Crystal & Symmetry & System & Theory & Length of the most stretched Ge–N bond at 12.5% tensile strain [Å] & Length of the most stretched Ge–N bond at 15% tensile strain [Å] & Length of the most stretched Ge–N bond at 17.5% tensile strain [Å] & Length of the most stretched Ge–N bond at 18.8% tensile strain [Å] & Length of the most stretched Ge–N bond at 19.4% tensile strain [Å] \\
\hline
hexagonal Ge$_3$N$_4$ (germanium nitride) & No. 176 & β-Si$_3$N$_4$ structure, uniaxial tensile stress along [2$\bar{1}$$\bar{1}$0] & r²SCAN & 1.957 & 1.994 & 2.043 & 2.069 & 2.079 \\